The reaction Si-C + HCl → Si-Cl + H-C of one molecule with one Si-C bond in Si<sub>46</sub>N<sub>32</sub>C<sub>26</sub>H<sub>28</sub> model of a-SiCN:H at 21 at% H (at one 1.96 Å bond picked for a low transition state and as typical, with the attacked Si bonded to 2 N and 2 C, and the leaving C to 1 H and 3 Si at angles of 106°, 114° and 120° to the bond, at the transition state) was studied in r2SCAN+rVV10 (remark: the glass is a bond-switching model), where its imaginary wavenumber with the rest of the glass held still equals 736 cm-1, its distance from the attacked Si to the leaving C equals 2.24 Å, its distance from the attacked Si to the molecule's Cl equals 3.11 Å, its distance from the molecule's Cl to the transferred H equals 1.72 Å and its distance from the leaving C to the transferred H equals 1.33 Å. Within r2SCAN+rVV10, the reaction Zr-O + NH3 → Zr-NH2 + H-O of one molecule with one Zr-O bond in glassy Zr<sub>2</sub>Al<sub>2</sub>O<sub>7</sub> (transition state, typical 2.02 Å bond, attacked Zr [7 O], leaving O [1 Al, 2 Zr, 106° and 121° to the bond]) (remark: a learned potential made the glass; other bonds change too; the attacked bond doesn't fully break) is found to have an imaginary wavenumber with the rest of the glass held still of 1067 cm-1, a distance from the attacked Zr to the leaving O of 2.15 Å, a distance from the attacked Zr to the molecule's N of 2.78 Å, a distance from the molecule's N to the transferred H of 1.32 Å and a distance from the leaving O to the transferred H of 1.19 Å. The reaction Si-O + HCl → Si-Cl + H-O of one molecule with one Si-O bond in glassy La<sub>2</sub>Si<sub>2</sub>O<sub>7</sub> (at the transition state, for one typical 1.69 Å Si–O bond, with the attacked Si bonded to 4 O and the leaving O to 2 Si and 1 La at 90° and 135° to the bond) was studied in r2SCAN+rVV10 (remark: a learned potential made the glass; other bonds change too; the highest of 3 saddles; leaves out any barrier to the bond's final parting), where its imaginary wavenumber with the rest of the glass held still equals 454 cm-1, its distance from the attacked Si to the leaving O equals 1.66 Å, its distance from the attacked Si to the molecule's Cl equals 3.13 Å, its distance from the molecule's Cl to the transferred H equals 1.30 Å and its distance from the leaving O to the transferred H equals 2.02 Å. The reaction Si-N + H2S → Si-SH + H-N of one molecule with one Si-N bond in Si<sub>40</sub>O<sub>40</sub>N<sub>18</sub>C<sub>10</sub>H<sub>14</sub> model of amorphous SiOCN with 11 at.% hydrogen (at one 1.72 Å bond picked for a low transition state, with the attacked Si bonded to 1 O and 3 N, and the leaving N to 1 H and 2 Si at angles of 116° and 116° to the bond, at the transition state) was studied in r2SCAN+rVV10 (remark: the glass is a bond-switching model; the attacked bond doesn't fully break), where its imaginary wavenumber with the rest of the glass held still equals 96 cm-1, its distance from the attacked Si to the leaving N equals 1.86 Å, its distance from the attacked Si to the molecule's S equals 2.87 Å, its distance from the molecule's S to the transferred H equals 2.09 Å and its distance from the leaving N to the transferred H equals 1.06 Å. The reaction Si-O + H2 → Si-H + H-O of one molecule with one Si-O bond in glassy MgSiO<sub>3</sub> (at the transition state, for one typical 1.68 Å Si–O bond, with the attacked Si bonded to 4 O and the leaving O to 2 Si and 1 Mg at 90° and 154° to the bond) was studied in r2SCAN+rVV10 (remark: a learned potential made the glass), where its imaginary wavenumber with the rest of the glass held still equals 542 cm-1, its distance from the attacked Si to the leaving O equals 2.45 Å, its distance from the attacked Si to the molecule's attacking H equals 1.70 Å, its distance from the molecule's attacking H to the transferred H equals 0.85 Å and its distance from the leaving O to the transferred H equals 1.46 Å. Within r2SCAN+rVV10, the reaction Ga-O + NH3 → Ga-NH2 + H-O of one molecule with one Ga-O bond in glassy InGaZnO<sub>4</sub> (at one 1.85 Å bond picked for a low product, with the attacked Ga bonded to 5 O, and the leaving O to 1 Ga and 2 In at angles of 97° and 150° to the bond, at the transition state) (remark: a learned potential made the glass; other bonds change too; the attacked bond doesn't fully break) is found to have an imaginary wavenumber with the rest of the glass held still of 1334 cm-1, a distance from the attacked Ga to the leaving O of 1.94 Å, a distance from the attacked Ga to the molecule's N of 2.05 Å, a distance from the molecule's N to the transferred H of 1.31 Å and a distance from the leaving O to the transferred H of 1.27 Å. The reaction Si-O + H2S → Si-SH + H-O of one molecule with one Si-O bond in silicon oxycarbide (amorphous, 9 at% C, 0 at% H, model formula Si<sub>42</sub>C<sub>10</sub>O<sub>64</sub>) (at one typical 1.63 Å bond of the attacked SiO4 unit, leaving O shared by 2 Si with a bond angle of 134°, transition-state values) was studied in r2SCAN+rVV10 (remark: the glass is a bond-switching model), where its imaginary wavenumber with the rest of the glass held still equals 515 cm-1, its distance from the attacked Si to the leaving O equals 1.89 Å, its distance from the attacked Si to the molecule's S equals 2.43 Å, its distance from the molecule's S to the transferred H equals 1.69 Å and its distance from the leaving O to the transferred H equals 1.14 Å. The reaction Si-H + CH3OH → Si-OCH3 + H2 of one molecule with one Si-H bond in a-SiC:H (42 at.% H, Si<sub>40</sub>C<sub>44</sub>H<sub>60</sub>) (at one 1.48 Å bond picked as typical, with the attacked Si bonded to 1 H, 1 C and 2 Si, and the leaving H to 1 Si, at the transition state) was studied in r2SCAN+rVV10 (remark: the glass is a bond-switching model), where its imaginary wavenumber with the rest of the glass held still equals 1119 cm-1, its distance from the attacked Si to the leaving H equals 1.79 Å, its distance from the attacked Si to the molecule's O equals 2.01 Å, its distance from the molecule's O to the transferred H equals 1.14 Å and its distance from the leaving H to the transferred H equals 1.07 Å. The reaction B-O + H2S → B-SH + H-O of one molecule with one B-O bond in borophosphosilicate glass with three B and two P to 14 Si (modelled as Si28B6P4O75) (at one 1.38 Å bond picked as typical, with the attacked B bonded to 3 O, and the leaving O to 1 B and 1 P at an angle of 142° to the bond, at the transition state) was studied in r2SCAN+rVV10 (remark: the glass is a bond-switching model), where its imaginary wavenumber with the rest of the glass held still equals 824 cm-1, its distance from the attacked B to the leaving O equals 1.67 Å, its distance from the attacked B to the molecule's S equals 2.06 Å, its distance from the molecule's S to the transferred H equals 1.66 Å and its distance from the leaving O to the transferred H equals 1.18 Å.